First-principles data

Within HSE06+D3(BJ), a (110) slab of BiGa (about 11 Å thick, with antimony in place of the outermost bismuth) is found to have an electron affinity χ of 4.16 eV.

Within GGA-PBEsol, LuGaB4 [Cmmm] is found to have a bulk modulus of 174 GPa.

Within GGA-PBEsol, a substitutional Ni impurity at the Mn site (Ni_Mn) in rutile-type MnF2 (1/8 substitution) is found to have a total spin moment m_s of the cell of 3 μB and a max. atomic spin moment m_s of 4.415 μB.

Within GGA-PBEsol, MnCoFeNi5 [P4/mmm] is found to have an atomic volume of 10.7 A^3/atom.

Within revPBE+D3(BJ), an atomically thin sheet of Sb2Se2Te [R-3m] (thickness 1 layer) is found to have an ionisation energy of 5.28 eV.

The (11-20) surface of Al2NP [R3m] (6.9 Å film) was studied in rSCAN (remark: doubtful: it includes the strain energy of another functional's geometry), where its surface energy per unit area equals 0.56 J/m2.

Within r2SCAN meta-GGA, a neutral N vacancy (site 3 of 4) in Ti3AlN4 [P3m1] (32-atom cell, from the pure elements) is found to have an energy of formation of 4.69 eV.

A (10-10)-oriented surface of stumpflite (PtSb) (t_film = 7.3 Å) was studied in GGA-PBE, where its mean nearest-neighbor separation equals 2.737 angstrom, its height difference between the highest and lowest nuclei in the film equals 5.823 angstrom and its closest atom–atom distance equals 2.718 angstrom.

Within vdW-DF-C09, IrSeTe [R3] is found to have a D(E) averaged from about 0.4 eV below to about 0.4 eV above E_F of 0.653 states/eV per atom.

ordered TlIn0.25Ga0.75Se2 [P-42m] was studied in GGA-PBEsol, where its atomic volume equals 25.8 A^3/atom.

Within GGA-PBE, zircon-type ScPO4 (remark: doubtful) is found to have an electron effective mass m* of 2.63 m_0.

A substitutional Ge impurity at the Si site (Ge_Si) (site 2 of 2) in α-Si3N4 (1/12 substitution) was studied in GGA-PBE, where its ΔE_sub equals 2.59 eV.

Within GGA-PBE, Li substituting for Be (site 3 of 3) in Be5Fe2Al4 [C2/m] (1 in 15) is found to have a D(E) averaged from about 0.4 eV below to about 0.4 eV above E_F of 0.394 states/eV per atom.

Within GGA-PBE, PtMg2Li [R-3m] (+2% biaxial strain in the (111) plane) is found to have a D(E) averaged from about 0.4 eV below to about 0.4 eV above E_F of 0.356 states/eV per atom.

Within r2SCAN meta-GGA, a substitutional Ta impurity at the Y site (Ta_Y) in YB2C2 [P4/mbm] (1/8 substitution) is found to have a D(E) averaged from about 0.4 eV below to about 0.4 eV above E_F of 0.149 states/eV per atom.

Within WC, Na5Rb6CsO12 [Pmm2] (remark: doubtful: it includes the strain energy of another functional's geometry) is found to have an enthalpy of formation of -0.99 eV per atom.

Within r²SCAN+rVV10, MoSeTe [P63mc] is found to have a length of lattice vector a of 3.426 angstrom, a c of 13.61 angstrom, a ρ of 7.265 g/cm^3, a mean nearest-neighbor separation of 2.602 angstrom and a mean interlayer spacing ⟨d⟩ of 6.803 angstrom.

Within GGA-PBE, a neutral Cl-on-N antisite defect (Cl_N) in ReNCl4 [I4] (24-atom supercell) is found to have a total spin moment m_s of the cell of 1.994 μB and a max. atomic spin moment m_s of 0.702 μB.

Within GGA-PBEsol, a (001)-oriented surface of rutile VO2 (t_film = 5.6 Å) is found to have a surface energy per unit area of 1.24 J/m2.

Zr2Cd2P3Cl3 [C2/m] was studied in PET-OMAD-S (machine-learned potential) (remark: doubtful: it includes the strain energy of another functional's geometry), where its enthalpy of formation equals -0.77 eV per atom.

Within rev-vdW-DF2, a substitutional Si impurity at the Sb site (Si_Sb) in paraelectric SbSI [Pnma] (1/8 substitution) is found to have a ΔE_sub of 0.76 eV.

Within rSCAN, a sheet of HfZrS2Te2 is found to have a D(E) averaged from about 0.4 eV below to about 0.4 eV above E_F of 0.143 states/eV per atom.

Fe3C [R-3c] was studied in r2SCAN meta-GGA (remark: doubtful: it includes the strain energy of another functional's geometry), where its enthalpy of formation equals 0.16 eV per atom. Experimentally, Fe3C (Pnma) has a formation enthalpy of 25.1 kJ/mol (298 K).

The (100) surface of PtPd [C2/m] (4.6 Å film) was studied in PET-OMAD-S (machine-learned potential), where its surface energy per unit area equals 1.66 J/m2.

Within GGA-PBE, a (11-20)-oriented surface of In2CN [R-3m] (t_film = 5.0 Å) is found to have a surface energy per unit area of 1.20 J/m2.

Within GGA-PBEsol, a substitutional Ag impurity at the Ru site (Ag_Ru) in AlRu2Ti [P4/mmm] (x_Ag = 25%) is found to have a length of lattice vector a of 3.055 angstrom, a c of 6.081 angstrom, an average distance from the impurity site to the 8 nearest atoms of 2.683 angstrom and a relative change in volume per atom of 3.805 %.

Within GGA-PBE, ordered Mg0.75Zn0.25Sn0.5Si0.5N2 [C2] is found to have an electron effective mass m* of 0.23 m_0.

WSiC2 [P3m1] was studied in GGA-PBEsol, where its D(E) averaged from about 0.2 eV below to about 0.2 eV above E_F equals 0.271 states/eV per atom and its average Fermi velocity equals 4.603 10⁵ m/s.

Within r2SCAN meta-GGA, the (010) surface of monoclinic KO3Cl [P21/m] (5.6 Å film) is found to have a surface energy per unit area of 0.23 J/m2.

A substitutional C impurity at the N site (C_N) (site 2 of 3) in ordered Hf0.2Ti0.8N [R-3m] (1/20 substitution) was studied in GGA-PBEsol, where its D(E) averaged from about 0.4 eV below to about 0.4 eV above E_F equals 0.376 states/eV per atom.

Within optB86b-vdW, MoW2S3Se3 [Cm] is found to have a calculated bandgap of 0.82 eV.

Within r2SCAN meta-GGA, a (0001)-oriented surface of ilmenite-type MgGeO3 (t_film = 9.2 Å) is found to have an electron affinity χ of 1.60 eV.